DFT results

Calculations on the monoclinic SmNi2Sn2 (102) surface (P2_1/m, #11) (ISPIN = 1) with r2SCAN yield a specific surface energy of 1.16 J m⁻².